First-principles data

r2SCAN+rVV10 predicts that cesium nonachlorodibismuthate (P3̄m1, no. 164) has an electric field gradient (EFG) Vzz at bismuth nuclei of -4.12 ×10²¹ V/m², a bismuth electric field gradient (EFG) asymmetry parameter of 0.00, a magnitude of CQ(Bi) of 42.1 MHz and a highest-frequency Bi NQR line of 7.01 MHz.
r2SCAN gives Pd₃CoLa₄ (Pmm2, no. 25) an electric field gradient (EFG) Vzz at cobalt nuclei of 4.39 ×10²¹ V/m², a cobalt electric field gradient (EFG) asymmetry parameter of 0.46, a magnitude of CQ(Co) of 44.6 MHz and a highest-frequency Co NQR line of 9.34 MHz.
r2SCAN+rVV10 gives AuYSrSe₃ (C2/m, no. 12) an electric field gradient (EFG) Vzz at strontium nuclei of -2.53 ×10²¹ V/m², a strontium electric field gradient (EFG) asymmetry parameter of 0.94, a magnitude of CQ(Sr) of 18.6 MHz, a highest-frequency Sr NQR line of 2.87 MHz, an electric field gradient (EFG) Vzz at yttrium nuclei of 1.95 ×10²¹ V/m² and an yttrium electric field gradient (EFG) asymmetry parameter of 0.38.
r2SCAN+rVV10 predicts that CoNiSe₄ (C2/m, no. 12) has an electric field gradient (EFG) Vzz at nickel nuclei of 1.31 ×10²¹ V/m², a nickel electric field gradient (EFG) asymmetry parameter of 0.25, a magnitude of CQ(Ni) of 5.12 MHz, a highest-frequency Ni NQR line of 2.59 MHz, an electric field gradient (EFG) Vzz at cobalt nuclei of 2.40 ×10²¹ V/m² and a cobalt electric field gradient (EFG) asymmetry parameter of 0.35.
r2SCAN gives Zr₂ScB₆ (P6/mmm, no. 191) an electric field gradient (EFG) Vzz at scandium nuclei of 1.34 ×10²¹ V/m², a scandium electric field gradient (EFG) asymmetry parameter of 0.00, a magnitude of CQ(Sc) of 7.14 MHz, a highest-frequency Sc NQR line of 1.53 MHz, an electric field gradient (EFG) Vzz at zirconium nuclei of 4.12 ×10²¹ V/m² and a zirconium electric field gradient (EFG) asymmetry parameter of 0.00.
r2SCAN+rVV10 predicts that TaLiRb₂Te₄ (Fddd, no. 70) has an electric field gradient (EFG) Vzz at rubidium nuclei of -2.34 ×10²¹ V/m², a rubidium electric field gradient (EFG) asymmetry parameter of 0.97, a magnitude of CQ(Rb) of 7.57 MHz, a highest-frequency Rb NQR line of 4.34 MHz, an electric field gradient (EFG) Vzz at lithium nuclei of -0.06 ×10²¹ V/m² and a lithium electric field gradient (EFG) asymmetry parameter of 0.28.
r2SCAN+rVV10 gives ZrTe₂I₂ (C2/m, no. 12) an electric field gradient (EFG) Vzz at zirconium nuclei of -1.96 ×10²¹ V/m², a zirconium electric field gradient (EFG) asymmetry parameter of 0.61, a magnitude of CQ(Zr) of 8.34 MHz, a highest-frequency Zr NQR line of 2.35 MHz, an electric field gradient (EFG) Vzz at iodine nuclei of 25.3 ×10²¹ V/m² and an iodine electric field gradient (EFG) asymmetry parameter of 0.99.
r2SCAN predicts that Al₂GaAg (P4/mmm, no. 123) has an electric field gradient (EFG) Vzz at silver nuclei of -1.09 ×10²¹ V/m², a silver electric field gradient (EFG) asymmetry parameter of 0.00, an electric field gradient (EFG) Vzz at gallium nuclei of -1.51 ×10²¹ V/m², a gallium electric field gradient (EFG) asymmetry parameter of 0.00, a magnitude of CQ(Ga) of 6.23 MHz and a highest-frequency Ga NQR line of 3.12 MHz.
r2SCAN+U+rVV10 gives VNpHgI₆ (P312, no. 149) an electric field gradient (EFG) Vzz at vanadium nuclei of -0.43 ×10²¹ V/m², a vanadium electric field gradient (EFG) asymmetry parameter of 0.00, a magnitude of CQ(V) of 0.545 MHz, a highest-frequency V NQR line of 0.117 MHz, an electric field gradient (EFG) Vzz at iodine nuclei of -21.2 ×10²¹ V/m² and an iodine electric field gradient (EFG) asymmetry parameter of 0.27.
r2SCAN predicts that Nb₅B₂As (I4/mcm, no. 140) has an electric field gradient (EFG) Vzz at boron nuclei of 0.67 ×10²¹ V/m², a boron electric field gradient (EFG) asymmetry parameter of 0.27, a magnitude of CQ(B) of 0.658 MHz, a highest-frequency B NQR line of 0.333 MHz, an electric field gradient (EFG) Vzz at arsenic nuclei of 6.13 ×10²¹ V/m² and an arsenic electric field gradient (EFG) asymmetry parameter of 0.00.
r2SCAN+U predicts that Y2CrTiO6 (P21/c) has an electric field gradient (EFG) Vzz at titanium nuclei of 6.42 ×10²¹ V/m², a titanium electric field gradient (EFG) asymmetry parameter of 0.69, a magnitude of CQ(Ti) of 38.3 MHz and a highest-frequency Ti NQR line of 7.80 MHz.
r2SCAN gives Ag₂Pd₆BP (R3̄, no. 148) an electric field gradient (EFG) Vzz at silver nuclei of -2.85 ×10²¹ V/m², a silver electric field gradient (EFG) asymmetry parameter of 0.01, an electric field gradient (EFG) Vzz at boron nuclei of -0.09 ×10²¹ V/m², a boron electric field gradient (EFG) asymmetry parameter of 0.02, a magnitude of CQ(B) of 0.091 MHz and a highest-frequency B NQR line of 0.046 MHz.